r2SCAN+rVV10 predicts that MgHgCd2S4 [No. 121] has an rms displacement of Mg along c at 298 K of 0.121 Å, an rms vibrational amplitude of magnesium in a direction perpendicular to c at 298 K of 0.124 Å, an rms displacement of Hg along c at 298 K of 0.163 Å, an rms vibrational amplitude of mercury in a direction perpendicular to c at 298 K of 0.161 Å, an rms displacement of Cd along c at 298 K of 0.135 Å and an rms vibrational amplitude of cadmium in a direction perpendicular to c at 298 K of 0.136 Å.
r2SCAN+rVV10 gives CaAg2F6 [No. 2] a r.m.s. amplitude of vibration of silver parallel to the a axis at 298 K of 0.097 Å, a root mean square displacement (RMSD) of Ag along the crystallographic b axis at 298 K of 0.104 Å, an rms displacement of Ag along c at 298 K of 0.087 Å, a r.m.s. amplitude of vibration of calcium parallel to the a axis at 298 K of 0.093 Å, a root mean square displacement (RMSD) of Ca along the crystallographic b axis at 298 K of 0.095 Å and an rms displacement of Ca along c at 298 K of 0.090 Å.
r²SCAN predicts that V2P (divanadium phosphide) [No. 62] has a r.m.s. amplitude of vibration of vanadium parallel to the a axis at 298 K of 0.063 Å, a root mean square displacement (RMSD) of V along the crystallographic b axis at 298 K of 0.065 Å, an rms displacement of V along c at 298 K of 0.063 Å, a r.m.s. amplitude of vibration of phosphorus parallel to the a axis at 298 K of 0.063 Å, a root mean square displacement (RMSD) of P along the crystallographic b axis at 298 K of 0.058 Å and an rms displacement of P along c at 298 K of 0.064 Å.
r²SCAN predicts that Ruddlesden–Popper antiperovskite Li7O2Br3 has an rms displacement of Li along c at 298 K of 0.145 Å, an rms vibrational amplitude of lithium in a direction perpendicular to c at 298 K of 0.142 Å, an rms displacement of O along c at 298 K of 0.099 Å, an rms vibrational amplitude of oxygen in a direction perpendicular to c at 298 K of 0.090 Å, an rms displacement of Br along c at 298 K of 0.117 Å and an rms vibrational amplitude of bromine in a direction perpendicular to c at 298 K of 0.111 Å.
r²SCAN predicts that Pr2O2S (praseodymium oxysulfide) [No. 164] has an rms displacement of Pr along c at 298 K of 0.067 Å, an rms vibrational amplitude of praseodymium in a direction perpendicular to c at 298 K of 0.066 Å, an rms displacement of O along c at 298 K of 0.078 Å, an rms vibrational amplitude of oxygen in a direction perpendicular to c at 298 K of 0.079 Å, an rms displacement of S along c at 298 K of 0.074 Å and an rms vibrational amplitude of sulfur in a direction perpendicular to c at 298 K of 0.081 Å.
r²SCAN gives Sr3CaPtO6 [No. 167] an rms displacement of Sr along c at 298 K of 0.076 Å, an rms vibrational amplitude of strontium in a direction perpendicular to c at 298 K of 0.075 Å, an rms displacement of Ca along c at 298 K of 0.063 Å, an rms vibrational amplitude of calcium in a direction perpendicular to c at 298 K of 0.077 Å, an rms displacement of Pt along c at 298 K of 0.052 Å and an rms vibrational amplitude of platinum in a direction perpendicular to c at 298 K of 0.055 Å.
r²SCAN predicts that SrIn2SnO6 [No. 148] has an rms displacement of O along c at 298 K of 0.087 Å and an rms vibrational amplitude of oxygen in a direction perpendicular to c at 298 K of 0.075 Å.
r2SCAN+U predicts that CoIn2SnO6 [No. 146] has an rms displacement of Co along c at 298 K of 0.081 Å, an rms vibrational amplitude of cobalt in a direction perpendicular to c at 298 K of 0.068 Å, an rms displacement of In along c at 298 K of 0.070 Å, an rms vibrational amplitude of indium in a direction perpendicular to c at 298 K of 0.062 Å, an rms displacement of Sn along c at 298 K of 0.063 Å and an rms vibrational amplitude of tin in a direction perpendicular to c at 298 K of 0.058 Å.
r2SCAN+U gives Co2InSnO6 [No. 146] an rms displacement of O along c at 298 K of 0.075 Å and an rms vibrational amplitude of oxygen in a direction perpendicular to c at 298 K of 0.068 Å.
r²SCAN predicts that Ca2Pt2Ge [C2/c] has a r.m.s. amplitude of vibration of calcium parallel to the a axis at 298 K of 0.097 Å, a root mean square displacement (RMSD) of Ca along the crystallographic b axis at 298 K of 0.097 Å, an rms displacement of Ca along c at 298 K of 0.104 Å, a r.m.s. amplitude of vibration of platinum parallel to the a axis at 298 K of 0.080 Å, a root mean square displacement (RMSD) of Pt along the crystallographic b axis at 298 K of 0.088 Å and an rms displacement of Pt along c at 298 K of 0.090 Å.
r²SCAN predicts that BaPb3-type yttrium trialuminide has an rms displacement of Y along c at 298 K of 0.073 Å, an rms vibrational amplitude of yttrium in a direction perpendicular to c at 298 K of 0.069 Å, an rms displacement of Al along c at 298 K of 0.080 Å and an rms vibrational amplitude of aluminum in a direction perpendicular to c at 298 K of 0.089 Å.
r²SCAN predicts that Cs3AsO4 (cesium arsenate) [No. 62] has a r.m.s. amplitude of vibration of cesium parallel to the a axis at 298 K of 0.148 Å, a root mean square displacement (RMSD) of Cs along the crystallographic b axis at 298 K of 0.150 Å, an rms displacement of Cs along c at 298 K of 0.152 Å, a r.m.s. amplitude of vibration of arsenic parallel to the a axis at 298 K of 0.112 Å, a root mean square displacement (RMSD) of As along the crystallographic b axis at 298 K of 0.110 Å and an rms displacement of As along c at 298 K of 0.111 Å.